DFT (r2SCAN) run on SrTi2Pt2 [I4/mmm, tetragonal] finished: ε_2^inter(3 eV) = 7.1, ε_2^inter(5 eV) = 13
DFT (r2SCAN) run on Cu4NiSi2S7 [P1, triclinic] finished: bulk/shear modulus ratio = 2.26, longitudinal sound velocity = 5.89 km/s, shear wave velocity = 3.11 km/s, average sound velocity = 3.48 km/s, Debye temp. = 400 K, minimum phonon thermal conductivity = 1.0 W/m-K
r2SCAN+rVV10 run on Li3Y3NpTe8 [R-3m, rhombohedral] finished: energy above the ground-state hull = 39 meV/atom, cohesive energy = 4.28 eV per atom, ρ = 5.64 g/cc, energy of formation including the spin-orbit interaction = -1.419 eV per atom
hybrid DFT (HSE06) run on MgPdSn [F-43m, cubic] finished: computed E_gap = 0.0 eV
r2SCAN+rVV10 run on CsRb4NaBi2 [P-6m2] finished: ΔH_f = -0.4 eV per atom
r2SCAN+rVV10 run on MgIn2Te4 [I-42m, tetragonal] finished: ∂E_g/∂p = 27.9 meV/GPa, computed band gap volume deformation potential = -0.80 eV, computed volume deformation potential of the minimum direct band gap = -0.80 eV, K = 28.7 GPa
r2SCAN+rVV10 run on Cu2TaS4 [P-42m] finished: Cu 3d orbital occupancy per atom = 9.6, centroid of the occupied Cu 3d PDOS (E_F = 0) = -2.50 eV, Ta 5d orbital occupancy per atom = 3.8, S 3p orbital occupancy per atom = 4.6, centroid of the occupied S 3p PDOS (E_F = 0) = -3.05 eV
DFT (r2SCAN) run on HfPd6Au5 [Cmmm, orthorhombic] finished: real part of the relative permittivity at 633 nm = -1.8, absorptive part ε_2 of the complex permittivity for 633 nm light = 24